Calculated properties

Compound	Space group	Theory	Remark	TO phonon frequency at Γ [1/cm]	observed
zinc-blende CuI	-	optB86b-vdW	-	132	zone-centre TO phonon 16.5 meV
rhombohedral Sc₃CrO₆	#148	DFT (PBE)	the highest polar mode's	600	-
layered LiCoO2	R-3m	revPBE	the highest polar mode's	515	-
rock-salt YbS	-	HSE06 hybrid DFT	-	185	zone-centre TO phonon 199 cm⁻¹ (IR)
hetaerolite (ZnMn₂O₄)	-	RPBE	the highest polar mode's	562	-
rock-salt RbBr	#225	MS2	-	84.7	zone-centre TO phonon 87.6 cm⁻¹ (single crystal)
trigonal Li₂ZrF₆	-	r2SCAN0	the highest polar mode's	505	-
delafossite LaCuO2	R-3m	HSE06+D3	the highest polar mode's	631	-
rock-salt EuTe	#225	RPBE	-	97.7	zone-centre TO phonon 102.3 cm⁻¹ (IR measurements)
rock-salt NaBr	#225	vdW-DF2	-	127	zone-centre TO phonon 134 cm⁻¹ (infrared reflectivity oscillator fit)
cubic TlCl	#221	rVV10	-	61.9	zone-centre TO phonon 63 cm⁻¹ (infrared reflectivity oscillator fit)
α-KHF2	I4/mcm	BLYP	the highest polar mode's	1348	-
zinc-blende InP	#216	PET-OMAD, harmonic, on a structure that the potential relaxed and DFT didn't	-	295	zone-centre TO phonon 303.7 cm⁻¹ (bulk reference value)
cubic ZrO₂	#225	DFT (PBE)	-	218	zone-centre TO phonon 354 cm⁻¹ (fluorite)
rock-salt RbCl	#225	revPBE	-	84.8	zone-centre TO phonon 117 cm⁻¹
ZnAl₂O₄ spinel	-	r2SCAN0	the highest polar mode's	679	-
CsCl-type TlI	#221	HSE06 hybrid DFT	too near zero to be told from an imaginary frequency	16.9	zone-centre TO phonon 52 cm⁻¹ (CsCl type)
AlSb	F-43m	DFT-LDA	-	316	zone-centre TO phonon 39.5 meV (single crystal, 300 K, p-type, infrared reflectivity)
orthorhombic YFeO₃	#62	revPBE+D3	the highest polar mode's	525	-
rock-salt LiCl	Fm-3m	RPBE	-	130	zone-centre TO phonon 191 cm⁻¹ (infrared reflectivity oscillator fit)
cassiterite (SnO₂)	-	HSE06 hybrid DFT	the highest polar mode's	599	-
tetragonal BaMoO₄	-	r2SCAN+rVV10	the highest polar mode's	817	-
NaCl-type BaSe	-	HSEsol	-	110	zone-centre TO phonon 100 cm⁻¹
rock-salt YbTe	-	PBE0	-	103	zone-centre TO phonon 98 cm⁻¹ (IR)